Co2Ni3Si10 (Immm), +3% uniaxial strain along [100] by DFT-r2SCAN (remark: doubtful: the average over energy may be far from the value at the Fermi level itself, and can even change the other way) => density of states within about 0.4 eV of the Fermi energy 0.157 states/eV per atom
monoclinic ordered PtS₀.₅Se₁.₅ (P2₁/m, no. 11), -1.5% strain along [001], no Poisson relaxation by DFT (LDA) => density of states within about 0.4 eV of the Fermi energy 0.236 states/eV per atom
μ-Nb₇Ni₆ by DFT-r2SCAN => density of states within about 0.4 eV of the Fermi energy 0.983 states/eV per atom
MoCr3O8 (Pm) by r²SCAN+rVV10 => density of states within about 0.4 eV of the Fermi energy 0.310 states/eV per atom, spin polarisation of the electronic states near the Fermi level 70.51 %, maximum local spin moment 2.171 μ_B
cubic Li (Fm-3m, no. 225) by PBE+D3(BJ) => density of states within about 0.4 eV of the Fermi energy 0.477 states/eV per atom
cubic RuPtAgAl (F-43m, no. 216) by DFT-r2SCAN => density of states within about 0.4 eV of the Fermi energy 0.785 states/eV per atom
monoclinic Co₃PtSi₈ (C2/m, no. 12) by RPBE => density of states within about 0.4 eV of the Fermi energy 0.288 states/eV per atom
orthorhombic TiV₂NbO₈ (Immm, no. 71) by DFT-PBEsol => density of states within about 0.4 eV of the Fermi energy 0.468 states/eV per atom, spin polarisation of the electronic states near the Fermi level 85.93 %, maximum local spin moment 1.291 μ_B
monoclinic W₁₂Pt₂AgAl (P2/m, no. 10) by LAK => density of states within about 0.4 eV of the Fermi energy 0.658 states/eV per atom
monoclinic Au₃Cu₅Sn₈ (Pm, no. 6) by DFT-r2SCAN => density of states within about 0.4 eV of the Fermi energy 0.304 states/eV per atom
trigonal RuCoPtSi₆ (P-3m1, no. 164), ordered P-3m1 structure with 33% unlike-atom pairs by revPBE => density of states within about 0.4 eV of the Fermi energy 0.340 states/eV per atom
HfTi2MoO8 (Imm2) by r²SCAN+rVV10 => density of states within about 0.4 eV of the Fermi energy 0.188 states/eV per atom, spin polarisation of the electronic states near the Fermi level 95.68 %, maximum local spin moment 1.556 μ_B
Ba3TaTi2O9 (P4/mmm) by DFT (LDA) => density of states within about 0.4 eV of the Fermi energy 0.190 states/eV per atom
Ti3V2Ge3 (P63/mcm), -1.6% uniaxial strain along [0001] by DFT-PBE => density of states within about 0.4 eV of the Fermi energy 0.750 states/eV per atom, total energy per atom referenced to zero strain 4.008 meV/atom, stress along the uniaxial loading direction (positive for tension) -5.178 GPa
HfWO4 (Pc), +3% uniaxial strain along [001] by DFT-r2SCAN => density of states within about 0.4 eV of the Fermi energy 0.338 states/eV per atom
trigonal ZrTaC₂ (P-3m1, no. 164) by PW91 => density of states within about 0.4 eV of the Fermi energy 0.257 states/eV per atom